Simulation summary

Compound & Symmetry & Theory & Theoretical bandgap [eV] & experiment \\
\hline
orthorhombic tetraindium triselenide & Pnnm & HSE06 & 0.69 & band gap 0.64 eV (orthorhombic, direct) \\